{"compound": "BaNiB2O5", "space_group": "P1", "method": "r²SCAN+U", "bulk over shear modulus": 2.25, "longitudinal sound speed [km/s]": 4.66, "transverse sound speed [km/s]": 2.46, "mean sound speed [km/s]": 2.76, "Debye temperature [K]": 348, "minimum lattice thermal conductivity [W/(m K)]": 0.96}